DFT results

According to RPBE//rev-vdW-DF2, the dissociation of adsorbed AlCl3 into adsorbed AlCl2 and Cl on the F-covered, Al-terminated Al3Ti(110) surface (15.0 F nm⁻²) (A = 1.4 nm²) (remark: the saddle has no imaginary mode on a rigid slab; the surface itself rearranges; counts from the reactant's rearranged layer; may include a further rebuilding of the surface; it binds differently on the clean surface) has a ΔE_a,app (covered − clean), with gas-phase reference states of 1.09 eV.

According to r2SCAN+rVV10//rev-vdW-DF2, the reaction HCOOH* → HCOO* + H* on Mo(110) precovered with 2.3 (EtCp) per nm² (1.75 nm² cell) (remark: the same calculation in rev-vdW-DF2 missed its lab check on clean surfaces' barriers; the clean surface's cell may differ in width) has a ΔE_a,app (covered − clean), with gas-phase reference states of 0.03 eV.

According to optB88-vdW//rev-vdW-DF2, RhF6* dissociation to RhF5* + F* on H/Rh(111) with 9.9 H atoms/nm² (A = 1.01 nm²) (remark: the same calculation in rev-vdW-DF2 missed its lab check on clean surfaces' barriers; it binds differently on the clean surface) has a ΔE_a,app (covered − clean), with gas-phase reference states of 0.50 eV.

At the rev-vdW-DF2 level, the reaction ScCp2Cl* → Sc(cyclo[CCHCHCHCH])CpCl* + H* on Al/Sc-terminated Al3Sc(111) precovered with 6.9 Cl per nm² (A = 2.03 nm²) (remark: this method missed its lab check on clean surfaces' barriers) shows a ΔE_a,app (covered − clean), with gas-phase reference states of 0.82 eV.

According to r2SCAN+rVV10//rev-vdW-DF2, the reaction Ru(CH2CHCH2)2(cod)* → Ru(cyclo[CCH2CH2CHCHCH2CH2CH])(CH2CHCH2)2* + H* on Ru(0001) precovered with 7.5 CO per nm² (1.59 nm² cell, cod: 1,5-cyclooctadiene) (remark: the same calculation in rev-vdW-DF2 missed its lab check on clean surfaces' barriers; the barrier may be too high, as the path starts above the reactants' lowest state; the clean surface's value is doubtful) has a ΔE_a,app (covered − clean), with gas-phase reference states of 0.79 eV.

According to r2SCAN+rVV10//rev-vdW-DF2, Si2H6* → 2 SiH3* on mixed Co/Si-terminated CoSi(100) with 3.4 CO/nm² preadsorbed (A = 1.17 nm²) (remark: the same calculation in rev-vdW-DF2 missed its lab check on clean surfaces' barriers; the slab's lower magnetic state isn't used; the clean surface's value is doubtful) has a ΔE_a,app (covered − clean), with gas-phase reference states of -0.03 eV.

At the RPBE//rev-vdW-DF2 level, RhCl(CO)2* → RhCl(CO)* + CO* on CH3-precovered (5.9 nm⁻²) Al/Rh-terminated RhAl(110) (A = 1.01 nm²) shows a ΔE_a,app (covered − clean), with gas-phase reference states of 1.36 eV.

At the rev-vdW-DF2 level, the reaction Ru(dmbd)(CO)3* → Ru(CH3C(CH2)C(CH2)CH2)(CO)3* + H* on Al-terminated RuAl(100) precovered with 6.2 CH3 per nm² (1.61 nm² cell, dmbd: 2,3-dimethylbutadiene) (remark: this method missed its lab check on clean surfaces' barriers; the barrier may be too high, as the path starts above the reactants' lowest state; it binds differently on the clean surface) shows a ΔE_a,app (covered − clean), with gas-phase reference states of 1.92 eV.